{"compound": "zircon-type yttrium orthovanadate", "system": "W substitutional on Y (W(Y)), 1 in every 6 substituted", "method": "MS-PBEl", "remark": "doubtful: it includes the strain energy of another functional's geometry", "energy of substitution [eV]": 8.99}
{"compound": "HgB4O7", "space_group": "Pmn21", "system": "Si substituting for B (site 2 of 2), 1 in 16", "method": "BLYP", "remark": "doubtful: it includes the strain energy of another functional's geometry", "energy of substitution [eV]": 0.20}